r²SCAN gives rhombohedral Co3Ru4 (R-3m) a rigidity modulus of 78 GPa and a Young's modulus of 210 GPa.
r²SCAN predicts that monoclinic Hf8C2N3(11-1) surface (C2/m) has a work function Φ of 3.55 eV.
HSE predicts that Sc2Ti2O7 (Fd-3m) has a calculated lowest direct bandgap of 4.01 eV.
r2SCAN+U+rVV10 gives monoclinic LiMg3VO5 (Cm) a V/N of 9.1 Å³/atom.
r²SCAN gives W at infinite dilution in monoclinic V8GaC4 (C2/m) a solution energy of W relative to its pure element of 0.24 eV, an enthalpy of solution of W at saturation of 0.26 eV and a W impurity relaxation volume Ω_rel of -0.1 Å^3.
r2SCAN+rVV10 predicts that orthorhombic Ca4NF5 (Immm) has a crystallographic density Dx of 3.04 g/cm³, an energy above the lowest-energy combination of other phases of 45 meV per atom and a cohesive energy (E_coh) of 5.26 eV/atom.
a search for surface states (r2SCAN+rVV10) gives tetragonal Al2SiTe (I-42d) (remark: may differ on a face or cut of like energy) a calculated energy depth to which empty surface states extend into the bandgap of 0.38 eV, a calculated extent of occupied surface states into the band gap of 0.01 eV and a calculated energy range of the band gap covered by surface states of 0.39 eV.
HSE gives Zn2Sc2O5 (R3m) a calculated band gap of 4.29 eV.
r²SCAN gives orthorhombic LiBaN (Pnma) an energy cost of the most favourable interchange of two atoms of different species of 1.42 eV.
PBEsol+U+V gives rhombohedral SrNi4O8 (R-3m) (element: Ni) a mean U_LR of 9.52 eV, a metal–ligand Hubbard ⟨V⟩ (LR) of 1.26 eV and a PBEsol+U+V d-orbital weight at the VBM of 17 %.
r²SCAN gives monoclinic MnZnBi (P2_1/m) a crystallographic density Dx of 8.84 g/cm³, an energy above the lowest-energy combination of other phases of 87 meV per atom, a cohesive energy (E_coh) of 2.31 eV/atom and a N(EF) of 0.41 per eV per atom.
r²SCAN predicts that hexagonal Ta2SiC(10-10) surface (P6_3/mmc) has a work function Φ of 4.03 eV.